DFT results

Q: What does r2SCAN give for Ag3Ru4 (R-3m) (+2% biaxial strain in the (0001) plane, other dimensions held)?
A: The N(E) within ~0.2 eV of EF is 0.953 states/eV per atom, the total energy per atom referenced to zero strain is 17.21 meV atom⁻¹ and the average in-plane stress (σxx + σyy)/2 (tensile > 0) is 9.034 GPa.

Q: What does r2SCAN+SOC give for intermetallic Cu2In3Sn (#65)?
A: The N(E) within ~0.2 eV of EF is 0.395 states/eV per atom.

Q: What does HSE06 give for the molybdenum oxide Mo2O3 (#167)?
A: The N(E) within ~0.2 eV of EF is 0.104 states/eV per atom.

Q: What does PBEsol give for the hafnium boride Hf3B4 (#71) (at 10 GPa) (remark: doubtful: the average over energy may be far from the value at the Fermi level itself, and can even change the other way)?
A: The N(E) within ~0.2 eV of EF is 0.380 states/eV per atom.

Q: What does BEEF-vdW give for Sc4STe5 (C2/m)?
A: The N(E) within ~0.2 eV of EF is 0.277 states/eV per atom.

Q: What does revTPSS give for intermetallic Zr3Co2In3 (#189)?
A: The N(E) within ~0.2 eV of EF is 0.557 states/eV per atom.

Q: What does PBEsol give for the zirconium molybdenum germanide Zr2MoGe2 (#127) ((100) biaxial strain, ε = +3%) (remark: doubtful: the k-mesh, or the interpolation on it, may be too coarse)?
A: The N(E) within ~0.2 eV of EF is 0.335 states/eV per atom.

Q: What does PBEsol give for ordered LuAs0.5Sb0.5 (#166)?
A: The N(E) within ~0.2 eV of EF is 0.158 states/eV per atom and the average vF is 7.576 10⁵ m/s.

Task: estimate the r2SCAN+rVV10 result for the lead ruthenium tantalum oxide Pb2RuTaO6 (#123).
Answer: N(E) within ~0.2 eV of EF 0.215 states/eV per atom, spin polarization near the Fermi level -93.55 % and maximum site-projected spin moment 0.778 μ_B

Q: What does WC give for intermetallic ScV2Ga4 (#139)?
A: The N(E) within ~0.2 eV of EF is 0.533 states/eV per atom.

Q: What does PBEsol give for intermetallic CuInSn (#216) (uniaxially strained by +2% along [100])?
A: The N(E) within ~0.2 eV of EF is 0.363 states/eV per atom, the average vF is 11.59 10⁵ m/s, the total energy per atom referenced to zero strain is 1.220 meV atom⁻¹ and the tension-positive uniaxial stress is 1.021 GPa.

Task: estimate the SCAN+rVV10 result for the nickel gallium phosphide Ni5GaP (#123) ((100) biaxial strain, ε = +1.6%).
Answer: N(E) within ~0.2 eV of EF 0.182 states/eV per atom

Task: estimate the PBEsol result for the titanium vanadium carbide Ti2V2C3 (#160) ((0001) biaxial strain, ε = +2%).
Answer: N(E) within ~0.2 eV of EF 0.524 states/eV per atom, total energy per atom referenced to zero strain 10.98 meV atom⁻¹ and average in-plane stress (σxx + σyy)/2 (tensile > 0) 8.560 GPa

Task: estimate the mBEEF result for intermetallic TaMo6 (#139).
Answer: N(E) within ~0.2 eV of EF 0.485 states/eV per atom

Task: estimate the r2SCAN result for intermetallic Mn2CoNi3 (#65).
Answer: N(E) within ~0.2 eV of EF 0.487 states/eV per atom, spin polarization near the Fermi level -44.96 % and maximum site-projected spin moment 3.586 μ_B

Q: What does optPBE-vdW give for the niobium tin platinum sulfide NbSnPtS6 (#156)?
A: The N(E) within ~0.2 eV of EF is 0.272 states/eV per atom.

Task: estimate the LDA result for AlB3N3As (#6).
Answer: N(E) within ~0.2 eV of EF 0.149 states/eV per atom

Task: estimate the r2SCAN result for LuCu2GeP (I4mm).
Answer: N(E) within ~0.2 eV of EF 0.427 states/eV per atom

Q: What does r2SCAN+D3(BJ) give for Ta2WS4Te2 (#156)?
A: The N(E) within ~0.2 eV of EF is 0.716 states/eV per atom.

Q: What does r2SCAN give for CrMo3C2N2 (P-6m2)?
A: The N(E) within ~0.2 eV of EF is 0.383 states/eV per atom.

Q: What does PBEsol give for TaNi5Al4 (P4/mmm)?
A: The N(E) within ~0.2 eV of EF is 0.554 states/eV per atom.

Q: What does PBEsol give for intermetallic Ta5Os (#65)?
A: The N(E) within ~0.2 eV of EF is 0.765 states/eV per atom.

Q: What does r2SCAN give for PtPd2Al (P4/mmm) (on the lattice of PtPd2In)?
A: The N(E) within ~0.2 eV of EF is 0.797 states/eV per atom, the average vF is 3.668 10⁵ m/s, the G_VRH is 44.80 GPa, the Young's modulus (Voigt–Reuss–Hill average) is 119.3 GPa, the elastic modulus C11 is 156.2 GPa and the elastic modulus C12 is 88.78 GPa.

Task: estimate the r2SCAN result for In3P2As (#71).
Answer: N(E) within ~0.2 eV of EF 0.510 states/eV per atom